| Formula | Space group | Case | Functional | Result |
|---|---|---|---|---|
| ilmenite-type ZnTiO3 | R-3 | Ni substituting for Zn, 1 in 8 | r2SCAN | a 5.066 Å; c 13.85 Å; mean dopant-site bond length (CN = 6) 2.080 Å; change in average atomic volume -0.365 % |
| Cs2GeSe4 | C2/m | Ba substituting for Cs (site 2 of 2), 1 in 12 | r2SCAN | a 15.30 Å; b lattice parameter 7.717 Å; c 10.08 Å; mean dopant-site bond length (CN = 10) 3.645 Å; change in average atomic volume -2.059 % |
| In2GaAlAs4 | P3m1 | - | PBEsol | a 4.148 Å; c 13.69 Å |
| Ge7C | Imm2 | - | PBEsol | a 3.820 Å; b lattice parameter 24.99 Å; c 6.602 Å |